Calculated properties

NiGa2GeO6 (C2/c) / r2SCAN+U / Ni root mean square displacement (1D RMSD) at 298 K: 0.063 Å / Ga root mean square displacement (1D RMSD) at 298 K: 0.062 Å / Ge root mean square displacement (1D RMSD) at 298 K: 0.056 Å / O root mean square displacement (1D RMSD) at 298 K: 0.071 Å
monoclinic Ca1 Mg1 O6 Te2 (#15) / DFT (r2SCAN) / Ca root mean square displacement (1D RMSD) at 298 K: 0.103 Å / Mg root mean square displacement (1D RMSD) at 298 K: 0.116 Å / Te root mean square displacement (1D RMSD) at 298 K: 0.117 Å / O root mean square displacement (1D RMSD) at 298 K: 0.136 Å
cubic Co1 F2 (#205) / r2SCAN+U / Co root mean square displacement (1D RMSD) at 298 K: 0.081 Å / F root mean square displacement (1D RMSD) at 298 K: 0.096 Å
rhombohedral K2 O11 Ta4 (#167) / DFT (r2SCAN) / K root mean square displacement (1D RMSD) at 298 K: 0.098 Å / Ta root mean square displacement (1D RMSD) at 298 K: 0.067 Å / O root mean square displacement (1D RMSD) at 298 K: 0.082 Å
trigonal Ga1 S3 Si1 (#162) / r2SCAN+rVV10 / Ga root mean square displacement (1D RMSD) at 298 K: 0.118 Å / Si root mean square displacement (1D RMSD) at 298 K: 0.097 Å / S root mean square displacement (1D RMSD) at 298 K: 0.103 Å
Ca3SeS2 (P-3m1) / DFT (r2SCAN) / Ca root mean square displacement (1D RMSD) at 298 K: 0.091 Å / Se root mean square displacement (1D RMSD) at 298 K: 0.086 Å / S root mean square displacement (1D RMSD) at 298 K: 0.088 Å
orthorhombic Li1 O2 Tb1 (#62) / DFT (r2SCAN) / Li root mean square displacement (1D RMSD) at 298 K: 0.117 Å / Tb root mean square displacement (1D RMSD) at 298 K: 0.067 Å / O root mean square displacement (1D RMSD) at 298 K: 0.079 Å
wurtzite-derived ZnSiN2 / DFT (r2SCAN) / Zn root mean square displacement (1D RMSD) at 298 K: 0.066 Å / Si root mean square displacement (1D RMSD) at 298 K: 0.051 Å / N root mean square displacement (1D RMSD) at 298 K: 0.059 Å
tetragonal Be1 Cu2 Si1 Te4 (#121) / r2SCAN+rVV10 / Cu root mean square displacement (1D RMSD) at 298 K: 0.117 Å / Be root mean square displacement (1D RMSD) at 298 K: 0.112 Å / Si root mean square displacement (1D RMSD) at 298 K: 0.094 Å / Te root mean square displacement (1D RMSD) at 298 K: 0.094 Å
rhombohedral Ni1 O24 P6 Ti4 (#148) / r2SCAN+U / Ni root mean square displacement (1D RMSD) at 298 K: 0.080 Å / Ti root mean square displacement (1D RMSD) at 298 K: 0.066 Å / P root mean square displacement (1D RMSD) at 298 K: 0.067 Å / O root mean square displacement (1D RMSD) at 298 K: 0.097 Å
triclinic Hf3 O8 Zr1 (#1) / DFT (r2SCAN) / Hf root mean square displacement (1D RMSD) at 298 K: 0.053 Å / Zr root mean square displacement (1D RMSD) at 298 K: 0.054 Å / O root mean square displacement (1D RMSD) at 298 K: 0.069 Å
trigonal Cu2 Ga1 O4 Sc1 (#164) / DFT (r2SCAN) / Cu root mean square displacement (1D RMSD) at 298 K: 0.110 Å / Sc root mean square displacement (1D RMSD) at 298 K: 0.075 Å / Ga root mean square displacement (1D RMSD) at 298 K: 0.069 Å / O root mean square displacement (1D RMSD) at 298 K: 0.075 Å
K2NaGaP2 (Ibam) / r2SCAN+rVV10 / K root mean square displacement (1D RMSD) at 298 K: 0.147 Å / Na root mean square displacement (1D RMSD) at 298 K: 0.128 Å / Ga root mean square displacement (1D RMSD) at 298 K: 0.100 Å / P root mean square displacement (1D RMSD) at 298 K: 0.106 Å
monoclinic Cs1 Ga3 S5 (#14) / r2SCAN+rVV10 / Cs root mean square displacement (1D RMSD) at 298 K: 0.159 Å / Ga root mean square displacement (1D RMSD) at 298 K: 0.110 Å / S root mean square displacement (1D RMSD) at 298 K: 0.121 Å
hexagonal Ag1 Ca1 Sb1 (#186) / r2SCAN+rVV10 / Ca root mean square displacement (1D RMSD) at 298 K: 0.107 Å / Ag root mean square displacement (1D RMSD) at 298 K: 0.129 Å / Sb root mean square displacement (1D RMSD) at 298 K: 0.092 Å
tetragonal Co1 P1 Ta4 (#124) / DFT (r2SCAN) / Ta root mean square displacement (1D RMSD) at 298 K: 0.057 Å / Co root mean square displacement (1D RMSD) at 298 K: 0.056 Å / P root mean square displacement (1D RMSD) at 298 K: 0.061 Å
triclinic Cr1 O6 Sc1 V2 (#1) / r2SCAN+U / Sc root mean square displacement (1D RMSD) at 298 K: 0.064 Å / Cr root mean square displacement (1D RMSD) at 298 K: 0.057 Å / V root mean square displacement (1D RMSD) at 298 K: 0.059 Å / O root mean square displacement (1D RMSD) at 298 K: 0.069 Å
FeC4O4·2H2O (R-3) / r2SCAN+U+rVV10 / Fe root mean square displacement (1D RMSD) at 298 K: 0.104 Å / H root mean square displacement (1D RMSD) at 298 K: 0.183 Å / C root mean square displacement (1D RMSD) at 298 K: 0.136 Å / O root mean square displacement (1D RMSD) at 298 K: 0.154 Å
m-Ni4B3 / DFT (r2SCAN) / Ni root mean square displacement (1D RMSD) at 298 K: 0.066 Å / B root mean square displacement (1D RMSD) at 298 K: 0.073 Å
MgAgAs-type LuNiSb / DFT (r2SCAN) / Lu root mean square displacement (1D RMSD) at 298 K: 0.069 Å / Ni root mean square displacement (1D RMSD) at 298 K: 0.077 Å / Sb root mean square displacement (1D RMSD) at 298 K: 0.067 Å
tetragonal Ag1 Cu7 (#123) / DFT (r2SCAN) / Cu root mean square displacement (1D RMSD) at 298 K: 0.087 Å / Ag root mean square displacement (1D RMSD) at 298 K: 0.088 Å
orthorhombic La3 Ru1 (#62) / DFT (r2SCAN) / La root mean square displacement (1D RMSD) at 298 K: 0.131 Å / Ru root mean square displacement (1D RMSD) at 298 K: 0.155 Å
trigonal La1 O6 Rh2 (#162) / DFT (r2SCAN) / La root mean square displacement (1D RMSD) at 298 K: 0.091 Å / Rh root mean square displacement (1D RMSD) at 298 K: 0.072 Å / O root mean square displacement (1D RMSD) at 298 K: 0.100 Å
orthorhombic As1 B1 Ba1 S4 (#62) / r2SCAN+rVV10 / Ba root mean square displacement (1D RMSD) at 298 K: 0.125 Å / B root mean square displacement (1D RMSD) at 298 K: 0.114 Å / As root mean square displacement (1D RMSD) at 298 K: 0.122 Å / S root mean square displacement (1D RMSD) at 298 K: 0.132 Å
orthorhombic YTiO3 / r2SCAN+U / Y root mean square displacement (1D RMSD) at 298 K: 0.070 Å / Ti root mean square displacement (1D RMSD) at 298 K: 0.060 Å / O root mean square displacement (1D RMSD) at 298 K: 0.078 Å
triclinic In2 S3 Si1 (#2) / r2SCAN+rVV10 / In root mean square displacement (1D RMSD) at 298 K: 0.192 Å / Si root mean square displacement (1D RMSD) at 298 K: 0.131 Å / S root mean square displacement (1D RMSD) at 298 K: 0.149 Å
cubic Be1 S4 Zn3 (#215) / DFT (r2SCAN) / Zn root mean square displacement (1D RMSD) at 298 K: 0.096 Å / Be root mean square displacement (1D RMSD) at 298 K: 0.096 Å / S root mean square displacement (1D RMSD) at 298 K: 0.083 Å
rhombohedral Ag1 O6 Pt1 Sr3 (#167) / DFT (r2SCAN) / Ag root mean square displacement (1D RMSD) at 298 K: 0.144 Å / Sr root mean square displacement (1D RMSD) at 298 K: 0.081 Å / Pt root mean square displacement (1D RMSD) at 298 K: 0.058 Å / O root mean square displacement (1D RMSD) at 298 K: 0.089 Å
tetragonal Bi2 I1 O4 Tm1 (#123) / DFT (r2SCAN) / Tm root mean square displacement (1D RMSD) at 298 K: 0.078 Å / Bi root mean square displacement (1D RMSD) at 298 K: 0.075 Å / O root mean square displacement (1D RMSD) at 298 K: 0.085 Å / I root mean square displacement (1D RMSD) at 298 K: 0.114 Å
kyawthuite (BiSbO4) (C2/c) / DFT (r2SCAN) / Bi root mean square displacement (1D RMSD) at 298 K: 0.078 Å / Sb root mean square displacement (1D RMSD) at 298 K: 0.055 Å / O root mean square displacement (1D RMSD) at 298 K: 0.083 Å
rhombohedral In2 Te6 Zn3 (#146) / r2SCAN+rVV10 / Zn root mean square displacement (1D RMSD) at 298 K: 0.133 Å / In root mean square displacement (1D RMSD) at 298 K: 0.125 Å / Te root mean square displacement (1D RMSD) at 298 K: 0.117 Å
triclinic Bi4 O7 (#2) / DFT (r2SCAN) / Bi root mean square displacement (1D RMSD) at 298 K: 0.086 Å / O root mean square displacement (1D RMSD) at 298 K: 0.113 Å